The reaction GeCl2(g) + Cl* → GeCl3* (insertion in a surface bond) at a surface Sn atom next to Ge on (2×1) phase of Cl-covered Ge(001) (2.56 nm² supercell) was studied in rev-vdW-DF2//r2SCAN+rVV10 (remark: not checked against measurements), where its barrier height referenced to the adsorbed state equals 0.42 eV, its apparent barrier referenced to separated reactants equals 0.01 eV, its activation energy of the reverse reaction equals 0.47 eV and its maximum uphill energy along the reaction pathway, from any state to any later one equals 0.42 eV. Within harmonic transition-state theory on rev-vdW-DF2, the reaction Ni(tmeda)(CH3)Cl* → Ni(tmeda)Cl* + CH3* on Al-terminated NiAl(100) (tmeda: tetramethylethylenediamine) (remark: this method missed its lab check on barriers; a bond is so stretched that an adsorbate may be little more than its pieces; the saddle has no imaginary mode on a rigid slab) is found to have a log10(kf/s⁻¹) at 200 °C of 9.1, a log10(kf/s⁻¹) at 300 °C of 9.7 and a log10(kf/s⁻¹) at 400 °C of 10.1. diffusion of the interstitial N in bulk MnP-type NiSi was studied in r2SCAN (remark: not checked against measurements), where its migration energy (Em) equals 0.89 eV. The reaction N-Ti(C5H5)(NMe2)2* + NH3 → N-Ti(C5H5)(NH2)(NMe2)* + HNMe2 (co-reactant's ligand exchange; following N-H* + TiCp(NMe2)3 → N-Ti(C5H5)(NMe2)2* + HNMe2; the grafted Ti is bonded to one N of the surface) on NH-terminated TiN(111) with NH at every N site of the next layer (0.93 nm² supercell) was studied in r2SCAN+rVV10 (remark: this method missed its lab check on barriers; a higher saddle may lie on the way), where its barrier height referenced to the adsorbed state equals 1.14 eV, its apparent barrier referenced to separated reactants equals 0.70 eV and its reverse reaction barrier relative to the adsorbed product state equals 1.01 eV. Within DD-PBE0 on HSE06 geometries, vanadium replacing silicon neighboring a vacant carbon site in 4H-SiC (4H polytype, charge +1, spin 1, on the hexagonal site of C and the hexagonal site of Si, about C3v symmetry) is found to have a sum of C atomic spin populations of 0.09 electrons, a sum of Si atomic spin populations of 0.24 electrons and a sum of V atomic spin populations of 1.67 electrons. Within r2SCAN, H interstitial in amorphous Sn-Zn-O (Sn:Zn = 1:2) (remark: a learned potential made the glass; not checked against measurements) is found to have a standard deviation across sites of the minimum activation energy for a single proton jump to another O, in the +1 charge state of 0.26 eV. Within r2SCAN+rVV10, acetylacetone (enol) adsorbed on bare Ge(111), with adatoms and rest atoms (2×2) (adsorbed as the whole molecule, 0.60 per square nanometre) is found to have a surface deformation energy of 0.61 eV, an E_def(adsorbate) of 1.94 eV, an interaction energy of the deformed adsorbate and surface of -3.25 eV and a nonlocal dispersion contribution to the adsorption energy of -0.43 eV. [Ta(C4H3O5)(OH)3]− in water (distorted octahedral, singlet, ligand bound by 1 alcohol O and 2 carboxyl O; ligand, in any protonation state: L-malate) was studied in ωB97M-V/SMD//B3LYP-D4 with no outer waters, where its q_IAO(Ta) equals 1.98 e, its intrinsic atomic orbital charge on the L-malate ligand equals -1.82 e, its mean IAO charge of the hydroxo ligands equals -0.39 e and its IAO charge on the most positive H equals 0.419 e. Within RPBE at r2SCAN's lattice, Al on La's site next to Zr on La's site in hexagonal La2O3 (space group P-3m1) (charge +1, C1 but nearly Cs symmetry, local vibrational mode: the 3rd highest of 4 found about its light atoms) (remark: its lab check passed, but had no case like this) is found to have a harmonic frequency of 631 cm⁻¹. Within HSE06 (relaxed in HSE06), F-doped amorphous Ga-Zn-O (one F_O, Ga:Zn = 2:1) (on a threefold-coordinated O site with Ga (1.83, 1.94 Å) and Zn (2.09 Å) neighbors in the pristine host) (remark: a learned potential made the glass; not checked against measurements; one site in one model) is found to have a Fermi level, counted upwards from the conduction band minimum, at which the ion takes two electrons and parts into a neutral O vacancy and a distant ion (charge +1) of 0.09 eV. Within rev-vdW-DF2, the decomposition of *CCO to *CO and *C on O-modified Mo(321) (O adatom coverage 18.9 nm⁻²) (supercell area of 1.11 nm²) (remark: this method missed its lab check on clean surfaces' barriers; the layer has a lower arrangement that the search missed; the surface itself rearranges; counts from the reactant's rearranged layer; may include a further rebuilding of the surface) is found to have a ΔΔE_TS (covered − clean, each vs. gas phase) of 4.22 eV. Within LDA, perovskite CaTiO3 with 1 Ce for Ti in 8 formula units (stress-free, space group P1, pseudocubic axes a ≤ b ≤ c) (remark: not checked against measurements; the cell is polar, so this may be a frozen ferroelectric's response; includes local shifts around the defects) is found to have an ionic polarization P_ion (nominal charges) of 12.3 μC/cm². Within transition-state theory on PBEsol with r2SCAN+rVV10's prefactor, a single Co adatom on the bare wurtzite ZnO(10-10) surface (remark: the same calculation in r2SCAN+rVV10 missed its lab check on barriers; functionals disagree on its spin) is found to have a surface-diffusion hop rate per path, second-lowest-barrier direction, 25 °C of 5.9e-18 s⁻¹, a surface-diffusion hop rate per path, second-lowest-barrier direction, 100 °C of 6e-12 s⁻¹, a surface-diffusion hop rate per path, second-lowest-barrier direction, 250 °C of 4.2e-05 s⁻¹ and a surface-diffusion hop rate per path, second-lowest-barrier direction, 400 °C of 0.26 s⁻¹. P on Ti's site in rock-salt TiC (space group Fm-3m) was studied in RPBE (remark: not checked against measurements), where its diagonal component of the isotropic elastic dipole tensor, P11 = P22 = P33 (positive for lattice expansion) equals -4.3 eV. An In atom (bonded to 6 O; 3.66 Å from the defect) at an O vacancy (charge +2; the missing O was bonded to 4 In; nearest metals In at 2.3 Å, In at 2.5 Å, In at 2.5 Å, In at 2.7 Å and In at 3.7 Å) in amorphous form of In2O3 was studied in r2SCAN (remark: such values missed their lab check, which had only other elements; a learned potential made the glass), where its C_Q (e²qQ/h) of ¹¹⁵In equals 161 MHz and its η (EFG) equals 0.36. Within transition-state theory with Eckart tunneling on r2SCAN-D4//ωB97X-D3(BJ), the gas-phase ligand-exchange reaction WOCl4 + In(CH3)3 → WO(CH3)Cl3 + In(CH3)2Cl (remark: not checked against measurements; overstated, as the saddle lies below the reactants) is found to have a log10 k at 100 °C (high-pressure limit, k in cm³ molecule⁻¹ s⁻¹) of -14.4, a log10 k at 200 °C (high-pressure limit, k in cm³ molecule⁻¹ s⁻¹) of -14.8, a log10 k at 300 °C (high-pressure limit, k in cm³ molecule⁻¹ s⁻¹) of -14.9 and a log10 k at 400 °C (high-pressure limit, k in cm³ molecule⁻¹ s⁻¹) of -15.1. W diffusion along the Σ3(112)[1-10] symmetric tilt GB in fcc Ir was studied in PBEsol (remark: the same calculation in r2SCAN missed its lab check), where its segregation energy referenced to the solute's lowest-energy site in bulk Ir (negative values favor segregation) equals -0.05 eV. Within r2SCAN, self-trapped holes (a peroxide at charge +2) in amorphous In-Zn oxide (In:Zn = 5:1) (within a few Å of an O atom contributing to the VBM, initially fourfold coordinated by In (2.16, 2.16, 2.25, 2.49 Å)) (remark: a learned potential made the glass; not checked against measurements, and a related check on crystals missed; a single hole may be bound too weakly; one site in one model) is found to have an Ec − ε(2+/+) of 0.93 eV and an ε(2+/+) − Ev of 0.10 eV. A zinc interstitial in zincblende GaAs (space group F-43m) (defect charge +1, spin magnetic moment 1 μB) was studied in HSE06 (remark: from a small supercell, whose images affect the defect strongly), where its Zn-As bond length (4 nearest As atoms) equals 2.53 Å, its Zn–As stretching force constant for the 4 nearest As neighbors equals 3.3 eV/Å², its Zn-Ga bond length (6 nearest Ga atoms) equals 2.91 Å and its Zn–Ga stretching force constant for the 6 nearest Ga neighbors equals 1.6 eV/Å². Within binary-encounter-Bethe (BEB) theory on G0W0 levels//ωB97X-D3(BJ), gaseous ZrF4(SMe2) (name: (dimethyl sulfide)tetrafluorozirconium) (remark: not checked against measurements) is found to have a Maxwellian EII rate coefficient at kT_e = 2 eV of 1.7e-16 m³/s, a Maxwellian EII rate coefficient at kT_e = 3 eV of 1.8e-15 m³/s, a Maxwellian EII rate coefficient at kT_e = 5 eV of 1.5e-14 m³/s and a Maxwellian EII rate coefficient at kT_e = 10 eV of 9.7e-14 m³/s. Within r2SCAN+rVV10, Si-for-Hf substitution at the (010)-plane 180° ferroelectric domain wall in o-phase (Pca2_1) HfO2 (tetragonal pattern kept, polar layers in register, -2% biaxial strain transverse to the polar axis, charge 0, defect at (0, 0, 0) (non-polar parent cell), 1 defect per 52 Å² of wall, path with O staying inside its cation tetrahedron) (remark: not checked against measurements; the wall slides freely from some places; a well on the path isn't counted) is found to have a largest overall uphill energy for the domain wall to get past the defect, easier of the two directions of 0.877 eV and an overall energy barrier for the domain wall to pass the defect, harder direction of 0.878 eV. Within ωB97M-V/SMD//B3LYP-D4, NH3-mediated water attack that cleaves the Si–O bond of Si(OSiH3)(CH3)2-OSiH3 (a molecular model of a low-κ organosilicate) in aqueous solution (associative pathway, 3 additional explicit waters, etchant concentration 1 mol/L) (remark: this method missed its lab check) is found to have an Eel(reactant complex) − Eel(separated reactants) of -31.3 kJ/mol, an electronic energy change from the isolated reactants to the first TS (silicon–oxygen bond formation and hydrogen transfer) of 16.6 kJ/mol, a ΔE_elec of the intermediate (adduct) vs. separated reactants of -4.1 kJ/mol, a TS2 electronic energy (Si-O bond breaks, vs. free reactants) of 9.1 kJ/mol and an electronic energy of the exit-channel complex relative to the separated-reactant asymptote of -37.7 kJ/mol. gaseous Sn(allyl)Cl3 (name: (allyl)trichlorotin) was studied in PBE0-D3(BJ)//ωB97X-D3(BJ) (remark: not checked against measurements), where its adiabatic ionization energy (AIE) equals 8.91 eV. Within ωB97X-D3(BJ), gaseous Te(NH2)(OtBu)⁻ (doublet, anion of: amido(tert-butoxo)tellurium) is found to have a zero-point vibrational energy (ZPVE) of 4.050 eV. Within rev-vdW-DF2, Nb_5 cluster on α-cristobalite SiO2(101) functionalized with F at 4.9 per nm² (lowest-energy structure found, unreacted with the surface) (remark: the same calculation in r2SCAN+rVV10 missed its lab check; rests on an intact structure that is metastable against reacting with the surface) is found to have an energy released per atom when isolated adatoms aggregate into the cluster (positive if exothermic) of 4.10 eV, a reaction energy for cluster(N) → cluster(N−1) + isolated adatom, all adsorbed of 5.39 eV, an excess energy per atom relative to the bulk metal of 2.79 eV and an E_frag (3 + 2 atoms, fragments adsorbed) of 5.28 eV. Within r2SCAN, NbAl3 (space group I4/mmm) (D0₂₂ type, tensile loading along [100] superimposed on 2 GPa hydrostatic tension held fixed, remaining stresses relaxed, stress and strain referred to the hydrostatically stretched state) is found to have a separation of the niobium–aluminum neighbours most extended by the load at 12.5% applied tensile strain of 3.071 Å. C on O's site next to Hf on Al's site in alpha-Al2O3 (space group R-3c) (in its lowest form at each charge) was studied in HSE06 (remark: the supercell may bias an open shell's anisotropy; not checked against measurements), where its strain derivative of the formation energy in charge state 0 under tensile biaxial strain in the (001) plane equals -415 meV/%, its strain derivative of the defect formation energy for uniaxial stress along [100] (tensile strain positive), charge state 0, minimum over defect orientations equals -146 meV/% and its strain derivative of the defect formation energy for uniaxial stress along [100] (tensile strain positive), charge state 0, maximum over defect orientations equals -144 meV/%. Within r2SCAN, an O atom (bonded to 1 In and 3 Zn; 2.81 Å from the defect) at an O vacancy holding one H (charge -1; as H on metal; the missing O was bonded to 3 In and 1 Zn; nearest metals In at 2.0 Å, In at 2.0 Å, Zn at 2.3 Å, In at 2.5 Å and In at 3.7 Å) in amorphous In-Ga-Zn oxide (In:Ga:Zn = 5:1:3) (remark: not checked against measurements; a learned potential made the glass; it may ionize in a larger cell; metals trap two of the electrons, and in HSE06 such forms are almost never as stable as charge +1; without the cell's charged background, about 0.2 eV higher per unit of positive charge; with the core hole its sign may differ) is found to have an initial-state O 1s binding energy relative to the average for oxygen in the defect-free film of -0.29 eV and an O 1s binding energy shift in the initial-state approximation, relative to the same atom without the defect of -0.04 eV. Within PBEsol at r2SCAN's lattice, boron replacing magnesium neighboring scandium replacing magnesium in MgO (space group Fm-3m) (charge state 0, C1 symmetry) is found to have an interatomic distance d_B–O from the defect B, averaged over 2 adjacent O atoms of 1.492 Å. Within r2SCAN+rVV10, a single Ta adatom on W(110) under 1.5% of biaxial tension (remark: not checked against measurements) is found to have a lowest hopping diffusion barrier of 0.768 eV. [Ge(C2H4O2)(OH)3]− in water (trigonal bipyramidal, singlet, ligand bound by 2 alcohol O; ligand, in any protonation state: ethylene glycol) was studied in ωB97M-V/SMD//B3LYP-D4 with no outer waters, where its E(HOMO) equals -9.458 eV, its E_LUMO (possibly a diffuse state) equals 0.829 eV, its solvation energy from a continuum solvent model equals -286.6 kJ/mol and its electric dipole moment μ (centre-of-mass origin) equals 4.38 D. gaseous Cu(CH3N(CH3)NH)(acac) (acac: acetylacetonate) was studied in ωB97M-V//ωB97X-D3(BJ), where its ground-state multiplicity equals 2.